DFT results

GLLB-SC predicts that BiISe in Pnma has a theoretical band gap of 2.8 eV. Measurements on it find a band gap of 1.32 eV (SbSI type).